DFT results

| Crystal | Symmetry | System | Theory | Electronic density of states near the Fermi level (within about 0.2 eV) [states/eV per atom] |
|---|---|---|---|---|
| Li2BaCd2Ge2 | R-3m | - | DFT (LDA) | 0.256 |
| BaAu2GaAl | I-4m2, no. 119 | (1 0 0) facet, 8.9 Å film | r2SCAN+D3(BJ)-ATM+SOC | 0.651 |
| VMo2B2 | P4/mbm, no. 127 | (1 0 1) facet, 6.9 Å film | DFT-HSE06 | 0.359 |
| BaNiGe | P4/nmm, no. 129 | (1 0 0) facet, 10.3 Å film | DFT-r2SCAN | 0.799 |
| Ti4Ru | R-3m, no. 166 | (10-10) facet, 7.7 Å film | DFT-r2SCAN | 1.121 |
| RuS | P4/nmm | sheet, 4 layers | DFT (LDA) | 0.319 |
| NbSi2C3 | Imm2, no. 44 | (0 1 0) facet, 9.7 Å film | vdW-DF-cx | 0.272 |
| 4Hb-TaS2 | P63/mmc | sheet, 3 layers | rVV10 | 0.587 |